Calculated properties

When the (110) surface of Nb5Mo4 (space group I4/mmm) (13.6 Å film) is calculated with PET-MAD-S 1.6 (machine-learned potential), the surface energy per unit area is 2.44 J/m².
When the (110) surface of Ni2AgSi (space group P4/mmm) (9.7 Å film) is calculated with SevenNet-l3i5 (machine-learned potential), the surface energy per unit area is 1.06 J/m².
When the (10-10) CdZn₂S₃ surface (space group P31m) (d_slab = 17.5 Å) is calculated with BLYP+D3 (remark: doubtful: it includes the strain energy of another functional's geometry), the surface energy per unit area is 0.73 J/m².
We ran PET-MAD-S 1.6 (machine-learned potential) on the (110) Ti₂NbRh₃ surface (space group P4/mmm) (d_slab = 8.2 Å) and found that its surface energy per unit area is 2.12 J/m².
We ran r2SCAN on the (001) ScNiAl₂ surface (space group Cmcm) (d_slab = 6.6 Å) and found that its surface energy per unit area is 2.08 J/m².
We ran PBEsol on the (100) PbSnSe₂ surface (space group P4/nmm) (d_slab = 4.4 Å) and found that its surface energy per unit area is 0.25 J/m².
We ran r2SCAN+SOC on the (010) Ba₃Zn₄Ge₂ surface (space group C2/m) (d_slab = 4.4 Å) (remark: doubtful: it includes the strain energy of another functional's geometry) and found that its surface energy per unit area is 0.68 J/m².
We ran r2SCAN+SOC on the (010) TaW₅Mo surface (space group Fmm2) (d_slab = 11.2 Å) (remark: doubtful: it includes the strain energy of another functional's geometry) and found that its surface energy per unit area is 3.34 J/m².
We ran HSE06 on the (110) WMo₂Cr surface (space group P4/mmm) (d_slab = 4.3 Å) (remark: doubtful: it includes the strain energy of another functional's geometry) and found that its surface energy per unit area is 3.25 J/m².
When the (010) TiCoAs surface (space group Pnma) (d_slab = 3.7 Å) is calculated with HSE06 (remark: doubtful: it includes the strain energy of another functional's geometry), the surface energy per unit area is 2.03 J/m².
We ran vdW-DF2 on the (100) Ru₂Ir₃Co₂ surface (space group C2/m) (d_slab = 13.0 Å) (remark: doubtful: it includes the strain energy of another functional's geometry) and found that its surface energy per unit area is 2.05 J/m².
We ran HSE06 on the (110) Ba₅Ga₂Bi₅ surface (space group C2/m) (d_slab = 9.0 Å) (remark: doubtful: it includes the strain energy of another functional's geometry) and found that its surface energy per unit area is 0.47 J/m².
We ran MACE-MPA-0 (machine-learned potential) on the (100) ZrNb₂VN₄ surface (space group Imm2) (d_slab = 4.5 Å) and found that its surface energy per unit area is 2.01 J/m².
When the (110) surface of HgF2 (space group Fm-3m) (3.9 Å film) is calculated with HSE06, the surface energy per unit area is 0.33 J/m².
When the (11-20) Sc₄IrCoNi₂ surface (space group R-3m) (d_slab = 6.6 Å) is calculated with GAM (remark: doubtful: it includes the strain energy of another functional's geometry), the surface energy per unit area is 1.69 J/m².
When the (11-20) LaAuAs surface (space group P3m1) (d_slab = 11.0 Å) is calculated with HSE06 (remark: doubtful: it includes the strain energy of another functional's geometry), the surface energy per unit area is 0.80 J/m².